Computed values

formula  system  functional  remark  length of the reacting N–H bond in the transition-state structure [Å]  length of the reacting O–H bond in the transition-state structure [Å]
amorphous HfO2 with 6.7 OH per nm²  reaction Hf(NMe2)4 → HfC8H24N4(H)* (in which the surface's O-H bond parts, with what it took from the surface in brackets; Hf(NMe2)4 = tetrakis(dimethylamido)hafnium) at a full inhibitor layer of (diethylamino)trimethylsilane (bound by SiMe3(NEt2) + H* → SiC3H9* + C4H11N; 2.5 per nm²), 1.19 nm² cell  r²SCAN+rVV10  one patch of a glass that a learned potential made  1.34  1.19